compound & system & theory & remark & isotropic ²⁷Al hyperfine coupling a [MHz] & axial ²⁷Al hyperfine coupling b (A∥ = a + 2b) [MHz] \\
\hline
sapphire (Al$_2$O$_3$) & Mg$_{\mathrm{Al}}$ defect, charge +1, spin 1, about C1 symmetry, nucleus: Al with 6 O at 1.83 to 1.99 Å, 6.31 Å from the atom with the most spin & r²SCAN on HSE06 geometries & the isotropic part lacks core polarization & -9.78 & 0.27 \\